First-principles data

Within r2SCAN meta-GGA, Sc5PtGa4 (space group P4/mmm) is found to have a reflectance (450 nm) of 52 %, a reflectance (550 nm) of 57 %, a reflectance (633 nm) of 57 % and a reflectance (650 nm) of 58 %.
CaAg$_3$ (space group P6$_3$/mmc) was studied in r2SCAN meta-GGA, where its reflectance (450 nm) equals 79 %, its reflectance (550 nm) equals 87 %, its reflectance (633 nm) equals 89 % and its reflectance (650 nm) equals 89 %.